{"formula": "Cu3NiAl4", "sg": "R3", "xc": "EAM (force field)", "elastic tensor component C11 [GPa]": 110.5, "elastic tensor component C12 [GPa]": 101.7, "elastic tensor component C13 [GPa]": 85.45, "elastic tensor component C33 [GPa]": 106.6, "elastic tensor component C44 [GPa]": 6.22}
{"formula": "Ge1 Ti1", "sg": "F4̄3m", "xc": "SevenNet-l3i5 (machine-learned potential)", "remark": "doubtful: the cell is unstable against strain in DFT", "elastic tensor component C11 [GPa]": 38.60, "elastic tensor component C12 [GPa]": 35.58, "elastic tensor component C44 [GPa]": -1.07}
{"formula": "Ge1 Mg1 O2", "sg": "P4mm", "xc": "PBE+D3(BJ)", "remark": "doubtful: the cell is unstable against strain in DFT", "elastic tensor component C11 [GPa]": 68.18, "elastic tensor component C12 [GPa]": 86.95, "elastic tensor component C13 [GPa]": 9.22, "elastic tensor component C33 [GPa]": 21.19, "elastic tensor component C44 [GPa]": -10.72}
{"formula": "Ge2 Pd3 Pt2 V3", "sg": "P3m1", "xc": "PET-OMat-S (machine-learned potential)", "elastic tensor component C11 [GPa]": 111.2, "elastic tensor component C12 [GPa]": 121.2, "elastic tensor component C13 [GPa]": 109.1, "elastic tensor component C33 [GPa]": 184.6, "elastic tensor component C44 [GPa]": 41.54}